DFT results

1. CrAl2(001) surface [I41/amd, no. 141], 5.8 Å film: HSE (remark: doubtful: it includes the strain energy of another functional's geometry) surface energy σ 1.26 J m-2